PBE, for the best-conducting or the mean polarisation run on PbPdLu in #189, wavelength: 633, thickness: 10 finished: lowest plasmon excitation energy (polarization-averaged or polarized along the best-conducting direction) = 12.62 eV
r2SCAN meta-GGA run on Rh2TmP2 in #164 (remark: 4f levels left out) finished: calculated band-gap energy = 0.0 eV
r2SCAN meta-GGA run on CaCs3F5 in #71 finished: volume per atom = 23 Å^3/atom
PET-OMat, quasi-harmonic to first order (on a structure that the potential relaxed and DFT didn't) run on lanthanum hexaboride in #221 finished: direction-averaged linear CTE at 300 K (MLIP) = 5.5 ×10⁻⁶ K⁻¹, linear thermal expansivity α averaged over 300–1000 K with a machine-learned force field = 7.5 ×10⁻⁶ K⁻¹, mean Grüneisen constant at 300 K using a machine-learned force field = 1.27, α_a(300 K) from a machine-learned interatomic potential = 5.5 ×10⁻⁶ K⁻¹, α_b (300 K, MLIP) = 5.5 ×10⁻⁶ K⁻¹, coefficient of linear thermal expansion parallel to c at 300 K (machine learning force field) = 5.5 ×10⁻⁶ K⁻¹ [experiment: linear thermal expansion coefficient = 6.4 10⁻⁶/K (cubic, ceramic), linear thermal expansion coefficient = 6.4 10⁻⁶/K (mean from 293 K to between 773 and 1073 K, X-ray lattice constants)]
r2SCAN meta-GGA run on Li2HPO4 in Pnma finished: high-frequency dielectric constant = 2.33, lowest Γ-point optical vibrational wavenumber = 85 1/cm, top of the phonon spectrum at Γ with the LO–TO correction applied = 3463 1/cm
r2SCAN meta-GGA run on rhombohedral LaAlO3 in R-3c, temperature: 300, grain: 20 finished: phonon thermal conductivity κ_ph in the direction where it is highest, from the Boltzmann equation with r2SCAN at 300 K = 11.49 W/mK, r2SCAN-BTE orientationally averaged lattice thermal conductivity at 300 K in the isotopically pure limit = 10.21 W/mK, fractional four-phonon contribution to the inverse lifetime of heat-carrying phonons at 300 K from Boltzmann transport theory at the r2SCAN level = 9 %, phonon mean free path at which the normalized cumulative κ_L reaches 0.5 (BTE with r2SCAN, T = 300 K) = 4.3 nm
PBEsol with the coupling to phonons run on CuAuBe2 in Fm-3m finished: linear specific heat coefficient = 3.36 mJ/(mol K²)
r²SCAN+rVV10 run on Hg2Ti2O9P2 in #87 finished: volume per atom = 16 Å^3/atom